Computed values

* melt-quenched amorphous InGaZnO4 (quench rate 270 K/ps), O atom (bonded to 2 In and 1 Zn; 2.84 Å from the defect) at an O vacancy (charge 0; the missing O was bonded to 2 In and 1 Ga; nearest metals Ga at 1.7 Å, In at 2.0 Å, In at 2.5 Å, Zn at 2.9 Å and In at 3.0 Å): r2SCAN meta-GGA (remark: not checked against measurements; a learned potential made the glass; with the core hole its sign may differ) O 1s binding energy shift in the initial-state approximation, relative to the O mean in the pristine film -0.07 eV, ΔEB(O 1s, initial state) with respect to the same site in the defect-free cell -0.05 eV
* reaction Ni(dmap)* → Ni(CH3N(CH3)CH2C(CH3)O)* + H* on Ni-terminated δ-Ni2Si(100) (axes b < a < c), dmap: 1-dimethylamino-2-propoxide: rev-vdW-DF2 (remark: this method puts whole depositions too far uphill) ΔE of reaction with adsorbates at infinite separation 0.35 eV
* the gas-phase dissociative electron attachment e⁻ + FeO(OH) → FeO⁻ + OH: PBE0-D3(BJ)//ωB97X-D3(BJ) (remark: not checked against measurements; a ground state's spin is unsure) thermodynamic threshold (T = 0 K) 2.37 eV
* vacuum-separated ZrO2 (001) slab containing 8 cation planes and constructed from the non-centrosymmetric orthorhombic structure (space group Pca2_1), polar c axis, F⁻ adsorption on the positive face and F-for-O substitution on the negative face, 1 of each per 27 Å² surface cell: HSE06 on r²SCAN+rVV10 geometries (remark: not checked against measurements) surface energy (mean of both faces, relative to the crystal and free HF and H2O at 0 K) 0.95 J/m², energy measured from bulk monoclinic (P21/c) and reservoirs of free HF and H2O at 0 K 260.3 meV per cation, polymorph energy of the bulk from which the slab was cut, measured from the monoclinic (P21/c) bulk 62.7 meV per cation, vacuum level step across the film (positive-polarization side minus negative-polarization side) -0.86 eV
* CHC adlayer on the Mo(111) surface, 1.2 nm² surface supercell: rev-vdW-DF2 average formation energy per adsorbate at a coverage of 0.8 nm⁻², relative to gas-phase CH4 and H2 1.26 eV, average formation energy per adsorbate at a coverage of 2.5 nm⁻², relative to gas-phase CH4 and H2 1.09 eV, average formation energy per adsorbate at a coverage of 5.0 nm⁻², relative to gas-phase CH4 and H2 1.18 eV, average formation energy per adsorbate at a coverage of 5.8 nm⁻², relative to gas-phase CH4 and H2 1.18 eV, average formation energy per adsorbate at a coverage of 6.7 nm⁻², relative to gas-phase CH4 and H2 1.47 eV, average formation energy per adsorbate at a coverage of 7.5 nm⁻², relative to gas-phase CH4 and H2 1.71 eV
* gas-phase dissociative ionization e⁻ + SiF(OMe) → SiF + OCH3⁺ (rearranged) + 2 e⁻: r²SCAN-D4//ωB97X-D3(BJ) (remark: not checked against measurements) thermodynamic threshold (T = 0 K) 12.18 eV
* Co(0001) bearing 4.8 terrace I per nm², etch step *CoI + *I → CoI2(g) (the Co is an adatom, and takes I from the terrace), surface unit cell of 0.84 nm²: RPBE//r²SCAN+rVV10 (remark: not checked against measurements; another form of the site takes a further ligand with no barrier) reaction energy to the most stable adsorbed product state found -0.41 eV
* subsurface hydrogen occupying an interstitial position in Cu(100), H in its lowest-energy position at 2.15–4.3 Å depth, 1.7 atoms nm⁻²: rev-vdW-DF2 perpendicular height of hydrogen measured from the outermost atoms of the clean surface -3.52 Å, distance between H and the closest Cu atom 1.84 Å, Bader charge of the hydrogen atom -0.22 e
* wurtzite AlN (P63mc), P on N's site, charge +1, spin 1/2, about C3v symmetry, nucleus: Al with 3 N at 1.85 to 1.88 Å and 1 P at 2.22 Å, 2.22 Å from the atom with the most spin, mean of 3 alike: PBEsol on HSE06 geometries ²⁷Al nuclear quadrupole coupling constant (NQCC) 5.59 MHz, net spin within the atom's Voronoi cell 0.010 electrons
* gas-phase reaction Ir(CH2CHCHCH2)Cp → Ir(CH2CHCHCH)Cp + H: ωB97M-V//PBE0-D3(BJ) in PySCF (remark: not checked against measurements) enthalpy of reaction at 298 K 416.1 kJ mol⁻¹
* uncovered Mo(110) vs. NH2/NH-terminated amorphous Si3N4 (4.3 and 4.3 per nm² respectively), initial uptake of MoCl5 after the inhibitor HCOOH (100 Pa; a full layer wherever it stays), 10 Pa precursor partial pressure: transition-state theory on r²SCAN+rVV10 (no better than guessing on published processes) (remark: this method missed its lab check on sticking probabilities; first steps on ideal surfaces, not a film's selectivity; one patch of a glass that a learned potential made; the limits are for a further step that takes 1 s or no time; the slab has a lower form; this approach missed its lab check on selectivity; uptake on Si3N4 may be too low) lower bound on log10 of the ratio of uptake rates, Mo(110) to Si3N4, at 250 °C -2.0, upper limit of log10 of the uptake rate on Mo(110) over that on Si3N4 at 250 °C 6.1
* amorphous In-Ga oxide (In:Ga = 1:5), H atom (neighbours Ga at 1.60 Å (which has 4 O); nearest O at 2.48 and 2.54 Å) at interstitial H (charge -1; as H on metal; nearest metals Ga at 1.6 Å, In at 2.5 Å, Ga at 3.0 Å, Ga at 3.2 Å and Ga at 3.5 Å): r2SCAN meta-GGA (remark: such values missed their lab check, which had only other elements; a learned potential made the glass; usually not the lowest form at this charge) ²H quadrupolar coupling constant (C_Q) 0.063 MHz, quadrupole asymmetry parameter η 0.25
* 4H-silicon carbide (P6_3mc), interstitial Ni atom, 4H polytype, charge +2, spin 1, about C3v symmetry, nucleus: Si with 4 C at 1.85 to 1.94 Å and 1 Ni at 2.56 Å, 2.56 Å from the atom with the most spin, mean of 3 alike: HSE06 hybrid DFT (remark: the isotropic part lacks core polarization) smallest-magnitude principal value of the ²⁹Si hyperfine tensor -2.56 MHz, middle principal silicon-29 HFC value by magnitude -2.94 MHz, ²⁹Si A-tensor eigenvalue of greatest magnitude -5.64 MHz
* the gas-phase reaction CuCl(N2) → CuCl + N2: a collision-limit estimate on ωB97M-V//PBE0-D3(BJ) (remark: not checked against measurements; unsure, as CCSD(T) disagrees) upper bound on log10(k∞/s⁻¹) at 200 °C 7.2, upper bound on log10(k∞/s⁻¹) at 300 °C 8.9, upper bound on log10(k∞/s⁻¹) at 400 °C 10.1
* reaction Ir(CH2CHCHCH2)(Cp)* → Ir(CH2CHCCH2)(Cp)* + H* on Ir(111): harmonic transition-state theory on optB88-vdW//rev-vdW-DF2 (remark: the same calculation in rev-vdW-DF2 missed its lab check on barriers) 200 °C forward rate constant, log10(k/s⁻¹) 11.4, 300 °C forward rate constant, log10(k/s⁻¹) 11.8, 400 °C forward rate constant, log10(k/s⁻¹) 12.1, log10 kb (s⁻¹ per site, unit coverages) at 300 °C -15.4, log10 of the reactive uptake coefficient per gas-surface collision at T = 300 °C 0.0
* reaction Ru(tmm)(CO)3* → Ru(CH2C(CH)CH2)(CO)3* + H* on Al-terminated RuAl(100), tmm: trimethylenemethane: rev-vdW-DF2 (remark: this method missed its lab check) ETS − EIS, with the adsorbed reactant as initial state 1.29 eV, transition-state level on the energy profile, with the gas-phase reactant as zero -0.24 eV
* non-crystalline silicon oxycarbide containing 9 atom % C but no H (simulation cell Si42C10O64), one Ar atom, at the bottleneck of one simulation cell, within a ring of 6 Si, 1 C and 5 O, centered 1.79 Å from the nearest atom of the unperturbed glass, shortest contact Ar···O 2.44 Å: r²SCAN on r²SCAN+rVV10 geometries (remark: not checked against measurements; the glass is a bond-switching model) permeation energy barrier ΔE_perm (top of the easiest pathway through the glass, with the free gas as zero) 3.34 eV, Ea for diffusion (highest transition state on the easiest route through the glass vs. the most stable site) 3.43 eV
* the gas-phase reaction Ti(NMe2)3(O2CH) → TiH(NMe2)3 + CO2: ωB97M-V//PBE0-D3(BJ) (remark: not checked against measurements) single-step barrier height in enthalpy at 298 K 173.5 kJ mol⁻¹, Gibbs free energy of activation at 298 K and 1 bar (one step) 173 kJ mol⁻¹, Gibbs free energy of activation at 500 K and 1 bar (one step) 172 kJ mol⁻¹, Gibbs free energy of activation at 700 K and 1 bar (one step) 172 kJ mol⁻¹
* second transition state (TS2) in the mechanism by which HF cleaves the Si–O bond of SiF3-OSi(OH)3 (a cluster representing SiO2) in water, 3 further explicit waters, etchant at 1 mol/L, associative path; at this point: Si-O forms and H transfer: ωB97M-V/SMD//B3LYP-D4 Wiberg bond index (WBI) for the Si-O bond to the departing group 0.60, intrinsic atomic orbital (IAO) charge on the Si center 2.03 e, intrinsic atomic orbital (IAO) charge of the departing oxygen -1.02 e, Si-O Wiberg bond order (forming bond) 0.10
* α-AlF3(01-12) at the pentacoordinated surface site, reaction Al* + 3 F* + 2 HCl(g) → Al vacancy + AlFCl2(g) + 2 HF(g) at a top Al atom (originally bonded to 5 F), surface unit cell of 1.92 nm²: HSE06-D3(BJ)//r²SCAN+rVV10 (remark: r2SCAN+rVV10 missed its lab check on which materials etch) overall reaction energy per removed atom 5.54 eV
* anatase TiO2:Al (4 Al replacing Ti, 2 O vacancies, 12-formula-unit cell), one quasirandom arrangement, sp. gr. P1, ideal anatase axes labeled so that a ≤ b, monodomain at T = 0 K, cell parameters fixed at zero-stress values: r²SCAN+rVV10 with PBEsol's Born charges and ε∞ (remark: this method missed its lab check) average static permittivity ⟨εs⟩ 14.9, εs along a 14.8, static κ along the b axis 14.8, zero-frequency relative permittivity for E ∥ c 15.2
* diamond cubic Si (Fd-3m), N on Si's site next to S on Si's site, charge 0, C3v symmetry: PBEsol at r²SCAN's lattice N–Si separation averaged over 3 neighbours of the defect's nitrogen atom (64-site supercell, single-k-point sampling) 1.830 Å, S–Si separation averaged over 3 neighbours of the defect's sulfur atom (64-site supercell, single-k-point sampling) 2.314 Å
* perovskite polymorph of KNbO3, (001) film at +3% biaxial strain, space group Amm2, pseudocubic axes a ≤ b, single domain at 0 K and fixed strain: r²SCAN+rVV10 with PBEsol's Born charges and ε∞ (remark: this method missed its lab check; the cell is polar, so this may be a frozen ferroelectric's response) out-of-plane dielectric constant between fields of ±1 MV/cm 57.5, field-induced polarization perpendicular to the film at 1 MV/cm 5.00 μC/cm2, stored energy density at an out-of-plane field of 1 MV/cm 2.46 J/cm³
* reaction Ti(cyclo[CCHCHCHCH])(Cp)* → Ti(Cp)* + cyclo[CCHCHCHCH]* on Si-terminated C49-TiSi2(021) (axes a < c < b): rev-vdW-DF2 (remark: this method missed its lab check; the surface itself rearranges) ETS − EIS, with the adsorbed reactant as initial state 1.17 eV